Within r2SCAN+rVV10, K2TlPaTe4 (space group P2/m) is found to have an electron effective mass along b of 3.7 m₀.

rhombohedral AuIr₃La₈Te₄ (space group #166) was studied in r2SCAN+rVV10, where its DOS at the Fermi level equals 0.75 per eV per atom.

Within r2SCAN, MgZrTi2 (space group P4mm) is found to have a volume-specific absorption cross-section σ_abs/V of a small sphere in H₂O (400–700 nm) of 14 μm²/μm³ and a volume-specific absorption cross-section σ_abs/V of a small sphere in H₂O (700–1350 nm) of 3.3 μm²/μm³.

Within r2SCAN, orthorhombic Pd₃Sr₄Ge (space group #25) is found to have an interband contribution to ε_2 at 0.5 eV of 29, an interband contribution to ε_2 at 0.75 eV of 26, an interband contribution to ε_2 at 1 eV of 18, an interband contribution to ε_2 at 1.25 eV of 17, an interband contribution to ε_2 at 1.5 eV of 14 and an interband contribution to ε_2 at 2 eV of 12.

Within r2SCAN, monoclinic Zn₂Pd₈Zr (space group #12) is found to have a minimum palladium–zinc bond distance d_min of 2.58 angstrom and a minimum zirconium–palladium bond distance d_min of 2.71 angstrom.

Within r2SCAN, orthorhombic AlPbTlF₆ (space group #74) is found to have an E_form of -3.00 eV atom⁻¹.

rhombohedral AmFrBr₆ (space group #166) was studied in r2SCAN+rVV10, where its electron band mass equals 2.00 m₀.

Zr2Cu3AuAl2 (space group P3m1) was studied in r2SCAN, where its volume-specific absorption cross-section σ_abs/V of a small sphere in H₂O (400–700 nm) equals 12 μm²/μm³ and its volume-specific absorption cross-section σ_abs/V of a small sphere in H₂O (700–1350 nm) equals 4.9 μm²/μm³.